{"formula": "TiPdPtTe3Se3", "sg": "R3", "xc": "r2SCAN+rVV10", "heat of formation [eV per atom]": -0.5}
{"formula": "AuIn3P2Se2", "sg": "P-4m2", "xc": "MACE-MPA-0 (machine-learned potential)", "heat of formation [eV per atom]": -0.3}
{"formula": "Cs3KAu2AsP", "sg": "Pm", "xc": "PET-MAD-S 1.6 (machine-learned potential)", "heat of formation [eV per atom]": -0.6}
{"formula": "Al6Si5", "sg": "R-3c", "xc": "LDA", "remark": "doubtful: it includes the strain energy of another functional's geometry", "heat of formation [eV per atom]": 0.1}
{"formula": "ZrSi2Ge", "sg": "I4/mmm", "xc": "r2SCAN+rVV10", "heat of formation [eV per atom]": -0.1}
{"formula": "As4Se3", "sg": "Pnma", "xc": "PET-OMat-S+D3(BJ) (machine-learned potential)", "heat of formation [eV per atom]": 0.0}
{"formula": "Ga2Al2AsSb3", "sg": "P3m1", "xc": "HSE", "remark": "doubtful: it includes the strain energy of another functional's geometry", "heat of formation [eV per atom]": -0.3}
{"formula": "Y2AuCu3", "sg": "P4mm", "xc": "PET-OMat-S (machine-learned potential)", "heat of formation [eV per atom]": -0.4}
{"formula": "CdHg2ZnS4", "sg": "I-42m", "xc": "r²SCAN", "heat of formation [eV per atom]": -0.6}
{"formula": "Cu2Zn4GeSi", "sg": "P-6m2", "xc": "SOGGA", "heat of formation [eV per atom]": 0.1}
{"formula": "TiGe", "sg": "P63/mmc", "xc": "TM", "heat of formation [eV per atom]": -0.6}
{"formula": "Ti2VB6", "sg": "P6/mmm", "xc": "MACE-MPA-0 (machine-learned potential)", "heat of formation [eV per atom]": -1.0}
{"formula": "W4Rh", "sg": "I4/m", "xc": "MS0", "heat of formation [eV per atom]": 0.2}
{"formula": "MgZnO2", "sg": "I41/amd", "xc": "r²SCAN", "heat of formation [eV per atom]": -2.3}
{"formula": "Cd2HgZn3O6", "sg": "P3m1", "xc": "GGA-PBEsol", "heat of formation [eV per atom]": -1.1}
{"formula": "CaMg2S3", "sg": "Immm", "xc": "GGA-PBEsol", "heat of formation [eV per atom]": -1.7}